Computed values

We ran LDA on VAl12 (Im-3) and found that its density of states within about 0.4 eV of the Fermi energy is 0.532 states/eV per atom. When TiW2CrN4 (P3m1) (-3.6% equibiaxial strain in (0001), other strain components zero) is calculated with r²SCAN, the density of states within about 0.4 eV of the Fermi energy is 0.452 states/eV per atom, the strain energy Es is 73.32 meV/atom and the mean in-plane stress σ∥ (positive = tensile) is -36.50 GPa. When MgTi2O4 spinel (Fd-3m) (ε_[111] = +1.2%, uniaxial) is calculated with r²SCAN, the density of states within about 0.4 eV of the Fermi energy is 0.593 states/eV per atom, the strain energy Es is 0.814 meV/atom and the uniaxial tensile stress (negative in compression) is 2.237 GPa. When Ag4Cu5Al3 (P3m1) is calculated with r²SCAN+rVV10, the density of states within about 0.4 eV of the Fermi energy is 0.254 states/eV per atom. We ran OFR2 on MnF3 (Pm-3m) (spins alternating (110) planes) and found that its density of states within about 0.4 eV of the Fermi energy is 0.369 states/eV per atom and its largest atomic spin magnetic moment is 3.572 Bohr magnetons. As measured, MnF3 (monoclinic, C2/c) has an ordered moment of 4 μB (for Mn, 4.2 K). When HfZr2Pt4Ge4 (Immm) is calculated with PBEsol (remark: doubtful: the average over energy may be far from the value at the Fermi level itself, and can even change the other way), the density of states within about 0.4 eV of the Fermi energy is 0.356 states/eV per atom. When SnIn4Te7 (P-3m1) (lattice fixed to that of SnSb4Te7) is calculated with r²SCAN+rVV10, the density of states within about 0.4 eV of the Fermi energy is 0.296 states/eV per atom. We ran PBEsol on Ba2YAuO6 (P4/mmm) (P4/mmm order with 33% unlike pairs) and found that its density of states within about 0.4 eV of the Fermi energy is 0.734 states/eV per atom and its total energy with respect to the Fm-3m-ordered phase is 172.4 meV/atom.